[r2SCAN+SOC] BaMg8Al4 (I4/mmm): density of states within about 0.4 eV of the Fermi level = 0.361 states/eV per atom
[r2SCAN meta-GGA] BeCd₄Se₄S (I4̄): bulk modulus = 58 GPa
[PET-OMat-S (machine-learned potential)] Cr₃Pt₂Au₃ (Cmmm) (remark: not the ground state): shear modulus (Hill average) = 47.23 GPa, Young's modulus (Hill average) = 127.7 GPa, highest zone-centre vibration of the computed cell = 234.2 cm⁻¹, energy of mixing from Cr3Pt5 and Cr3Au5 in the Cmmm structure = 42.04 meV/atom, Poisson's ratio (Hill average) = 0.352, longitudinal speed of sound in a polycrystal = 3.763 km/s
[DFT (PBEsol)] Ba₂MgAsSb (Cmc2₁): transverse speed of sound in a polycrystal = 1.927 km/s, elastic Debye temperature = 197.0 K
[r2SCAN meta-GGA] In₃Se₄ (C2/m), (110) face, 7.6 Å thick: mean distance to the nearest neighbour = 2.642 Å, distance between the film's outermost nuclei = 6.574 Å, shortest distance between two atoms = 2.567 Å
[r2SCAN meta-GGA] Hf₄ZnGa (P4/mcc), (101) face, 6.1 Å thick: mean distance to the nearest neighbour = 2.738 Å, distance between the film's outermost nuclei = 4.427 Å, shortest distance between two atoms = 2.606 Å
[DFT (PBEsol)] ordered In₀.₂Al₀.₈P₀.₂Sb₀.₈ (I4̄), (100) face, 9.6 Å thick: calculated smallest direct gap = 0.751 eV
[r2SCAN meta-GGA] HfCu₄Zn₄ (I4/mmm): lattice constant a = 8.442 Å, lattice constant c = 3.471 Å, density = 9.320 g/cm³, mean distance to the nearest neighbour = 2.592 Å, shortest distance between two atoms = 2.522 Å
[r2SCAN meta-GGA] YPt₂Cu (P4/mmm), neutral Cu-on-Y antisite, 32-atom simulation cell: density of states within about 0.4 eV of the Fermi level = 0.213 states/eV per atom
[HSE06 hybrid DFT] L21 Rh₂CuSn, (110) face, 8.7 Å thick (remark: doubtful: it includes the strain energy of another functional's geometry): surface energy = 1.77 J/m2
[r2SCAN-L] thortveitite-type indium germanate (C2/m), Rh-for-Ge substitution, 1 out of 8: calculated gap between filled and empty levels = 0.804 eV
[r2SCAN meta-GGA] HfTiAl4 (F-43m), neutral Ti vacancy, 48-atom cell: density of states within about 0.4 eV of the Fermi level = 0.376 states/eV per atom
[HSE06 hybrid DFT] CdBiSb (P3m1), (112̄0) face, 10.6 Å thick (remark: doubtful): density of states within about 0.2 eV of the Fermi level = 0.314 states/eV per atom
[r2SCAN+SOC] MgSc₂Au₄In (R3̄m), (112̄0) face, 9.4 Å thick (remark: doubtful: it includes the strain energy of another functional's geometry): surface energy = 1.11 J/m2
[HISS+SOC] ordered Hg₀.₄Zn₀.₆S (Imm2), (100) face, 3.9 Å thick: calculated smallest direct gap = 3.430 eV
[r2SCAN meta-GGA] YIr4Ge6 (I-42m), neutral H interstitial, 33-atom cell: density of states within about 0.4 eV of the Fermi level = 0.270 states/eV per atom
[HISS] IrCuIn₄ (P4/mmm): density of states within about 0.4 eV of the Fermi level = 0.351 states/eV per atom
[SevenNet-l3i5 (machine-learned potential)] MgScNO (P4/mmm): shear modulus (Hill average) = 114.2 GPa, Young's modulus (Hill average) = 278.8 GPa, elastic constant C11 = 321.1 GPa, elastic constant C12 = 88.32 GPa, elastic constant C13 = 90.02 GPa, elastic constant C33 = 318.2 GPa
[r2SCAN+SOC] Hf₂ZrC₂N (P3̄m1), (101̄0) face, 8.4 Å thick: work function = 4.48 eV
[r2SCAN meta-GGA] Rh₇Si (Pmm2): density of states within about 0.4 eV of the Fermi level = 1.220 states/eV per atom
[HSE06 hybrid DFT] NbMo₅ (C2/m), (010) face, 4.5 Å thick (remark: doubtful: it includes the strain energy of another functional's geometry): surface energy = 3.06 J/m2
[HISS] Sc2IrNi3 (R-3m), Mn substituting for Sc, 1 in 8: density of states within about 0.4 eV of the Fermi level = 0.298 states/eV per atom, spin polarisation near the Fermi level = 25.51 %, net spin moment of the cell = 15 μB, largest spin moment on one atom = 4.507 μB
[DFT (PBEsol)] Zr2InS4 (P2/m), neutral Zr vacancy (site 1 of 2), 28-atom cell, from the pure elements: defect formation energy = 4.39 eV
[PET-OMat-S+D3(BJ) (machine-learned potential)] Cu₂HgSiSe₄ (Pmn2₁), Fe-for-Hg substitution, 1 out of 4: substitution energy = 0.35 eV